Computed values

With r2SCAN, we obtain for orthorhombic Sc$_{2}$Si$_{3}$YZr$_{2}$ in Cmcm a magnetic moment per atom of 0.00 Bohr magnetons per atom. With PBEsol, we obtain for orthorhombic AsNaS$_{2}$ in Fdd2 a magnetic moment per atom of 0.00 Bohr magnetons per atom. With r2SCAN, we obtain for monoclinic BLi$_{4}$N$_{5}$ in C2/m a magnetic moment per atom of 0.00 Bohr magnetons per atom. With r²SCAN+rVV10, we obtain for cubic Ba$_{2}$Cl$_{6}$Zn in Fm$\bar{3}$m a magnetic moment per atom of 0.00 Bohr magnetons per atom. With PBEsol, we obtain for tetragonal B$_{2}$Rh$_{2}$Th in I4/mmm a magnetic moment per atom of 0.00 Bohr magnetons per atom. Calculations on monoclinic AgCu$_{3}$Ga$_{6}$O$_{9}$ in P2$_{1}$/m with r2SCAN yield a magnetic moment per atom of 0.00 Bohr magnetons per atom. With r2SCAN, we obtain for BeRh2SiO6 in P-6m2 a magnetic moment per atom of 0.00 Bohr magnetons per atom. Calculations on orthorhombic AlLaO$_{5}$Sr$_{2}$ in Ima2 with r2SCAN yield a magnetic moment per atom of 0.00 Bohr magnetons per atom. Calculations on monoclinic Br$_{9}$In$_{2}$Nb$_{3}$ in C2/m with r²SCAN+rVV10 yield a magnetic moment per atom of 0.00 Bohr magnetons per atom. With r2SCAN, we obtain for orthorhombic CoSnY in Pnma a magnetic moment per atom of 0.00 Bohr magnetons per atom. With r2SCAN, we obtain for Na3Nb3O6(BO3)2 in P-62m a magnetic moment per atom of 0.00 Bohr magnetons per atom. With HSE06+D3, we obtain for trigonal Cs$_{2}$Pt in P$\bar{3}$m1 a magnetic moment per atom of 0.00 Bohr magnetons per atom. Calculations on tetragonal NaS$_{2}$Sb in P4$_{1}$22 with HSE06 yield a magnetic moment per atom of 0.00 Bohr magnetons per atom. With r2SCAN, we obtain for rhombohedral C$_{4}$ErNb$_{3}$ in R$\bar{3}$m (remark: 4f moments left out) a magnetic moment per atom of 0.00 Bohr magnetons per atom. With r2SCAN, we obtain for orthorhombic CaLa$_{3}$N$_{2}$Ni$_{2}$ in Amm2 a magnetic moment per atom of 0.00 Bohr magnetons per atom. Calculations on Ag2YBiS4 in P3m1 with PBE yield a magnetic moment per atom of 0.00 Bohr magnetons per atom.